crystal; functional; remark; effective work function [eV]
InIr on a-HfO2; DFT (r2SCAN); "a learned potential made the glass; this method failed a lab check: effective work function on HfO₂"; 3.996
crystalline VN on a-ZrO2, with 7 O/nm² at the interface; DFT (r2SCAN); "a learned potential made the glass; this method failed its lab check"; 5.334
crystalline HfTaN2 on a-HfSiO4, with 2 O/nm² at the interface; DFT (r2SCAN); "a learned potential made the glass; this method failed its lab check"; 5.346
crystalline Ta3HfN4 on amorphous HfO2 with 7 O/nm² between them; DFT (r2SCAN); "a learned potential made the glass; this method failed its lab check"; 4.724
crystalline TaAlN2 on amorphous Al2O3 with 7 O/nm² between them; DFT (r2SCAN); "a learned potential made the glass; this method failed its lab check"; 4.405
largely disordered Ba on a-Al2O3, with 7 O/nm² at the interface; DFT (r2SCAN); "a learned potential made the glass; this method failed its lab check"; 3.115
crystalline Zr3W on a-Al2O3, with 4.5 O/nm² at the interface; DFT (r2SCAN); "a learned potential made the glass; this method failed its lab check"; 3.692
crystalline Al3Re on a-Al2O3, with 2 O/nm² at the interface; DFT (r2SCAN); "a learned potential made the glass; this method failed its lab check"; 3.877
crystalline Ru on amorphous Al2O3; DFT (r2SCAN); "a learned potential made the glass; this method failed its lab check"; 4.769
crystalline Ta3HfC4 on a-ZrO2, with 7 O/nm² at the interface; DFT (r2SCAN); "a learned potential made the glass; this method failed its lab check"; 3.663
Pb3Sc on a-Al2O3; DFT (r2SCAN); "a learned potential made the glass; this method failed a lab check: effective work function on HfO₂"; 3.763
largely disordered Al on a-HfO2, with 7 O/nm² at the interface; DFT (r2SCAN); "a learned potential made the glass; this method failed its lab check"; 3.437
crystalline NbTaC2 on a-Al2O3; DFT (r2SCAN); "a learned potential made the glass; this method failed its lab check"; 3.921
largely disordered TlW on a-ZrO2, with 7 O/nm² at the interface; DFT (r2SCAN); "a learned potential made the glass; this method failed its lab check"; 4.208
crystalline Ta3WC4 on a-HfO2; DFT (r2SCAN); "a learned potential made the glass; this method failed its lab check"; 3.942
crystalline Ir3Cu on a-HfO2, with 2 O/nm² at the interface; DFT (r2SCAN); "a learned potential made the glass; this method failed its lab check"; 5.191